Computed values

Task: estimate the r2SCAN+rVV10 result for the etch step (*N)2(*NH)SiF + H2O(g) → (*N)2SiF(OH)···*NH2 (H2O adding across the Si-N back bond (to *NH); biaxially strained by +2%) on β-Si3N4(0001) with 6.0 NH2 and 6.0 NH per nm² (1.56 nm² cell) (remark: charges from the smooth valence density).
Answer: overall Bader (AIM) charge on the atoms of gas-phase origin at the TS geometry -0.17 e and total Bader charge of the gas-derived atoms in the adsorbed product state -0.31 e

Task: estimate the harmonic transition-state theory on RPBE//rev-vdW-DF2 result for the reaction CNH* → CN* + H* on Al-terminated θ-CuAl2(001) (remark: the surface itself rearranges).
Answer: log10(k1/s⁻¹), forward step, T = 200 °C 4.8, log10(k1/s⁻¹), forward step, T = 300 °C 6.3, log10(k1/s⁻¹), forward step, T = 400 °C 7.4 and lg(k_rev/s⁻¹) at 300 °C, site-normalised, unit coverages 4.1